First-principles data

According to GGA-PBEsol, BaGe<sub>2</sub>Si<sub>2</sub> in No. 164 has an electronic density of states near the Fermi level (within about 0.2 eV) of 0.270 states/eV per atom, an unscreened plasma energy averaged over polarisation directions of 4.404 eV, an in-plane Drude plasma frequency of 4.730 eV, a free-carrier plasma energy in the c direction of 3.666 eV, a ⟨ρλ⟩ (orientational average) of 22.67 10⁻¹⁶ Ω m² and an in-plane ρλ product of 20.70 10⁻¹⁶ Ω m².
At the r²SCAN level, the barium thallium arsenide BaTl<sub>2</sub>As<sub>2</sub> in No. 166 shows an electronic density of states near the Fermi level (within about 0.2 eV) of 0.032 states/eV per atom.
At the HSE level, Ta<sub>2</sub>NbCN<sub>2</sub> in No. 6 (shear strain of +3% between the [100] and [010] directions) shows an electronic density of states near the Fermi level (within about 0.2 eV) of 0.167 states/eV per atom, an energy difference ΔE with respect to the unstrained lattice of 5.385 meV per atom and a shear stress of 4.925 GPa.
At the HSE level, the copper tin antimonide CuSnSb<sub>2</sub> in No. 65 shows an electronic density of states near the Fermi level (within about 0.2 eV) of 0.436 states/eV per atom.